First-principles data

crystal & symmetry & system & functional & remark & result \\
\hline
TaN & P$\bar{6}$m2 & In impurity, rich limits from the elemental reference phases or the onset of spontaneous vacancy formation, neglecting secondary compound phases & r2SCAN & this method missed its lab check; may not be converged with the cell's size; this route is in doubt & Ta-rich equilibrium activation enthalpy of diffusion via V_N, with its most stable site as the zero of energy 11.65 eV; equilibrium activation energy for diffusion by the N vacancy mechanism, relative to its most stable site (N-rich limit) 19.62 eV \\
NbN & P$\bar{6}$m2 & Pd impurity, rich limits from the elemental reference phases or the onset of spontaneous vacancy formation, neglecting secondary compound phases & r2SCAN & this method missed its lab check; this route is in doubt & Nb-rich equilibrium activation enthalpy of diffusion via V_N, with its most stable site as the zero of energy 7.28 eV; equilibrium activation energy for diffusion by the N vacancy mechanism, relative to its most stable site (N-rich limit) 15.25 eV \\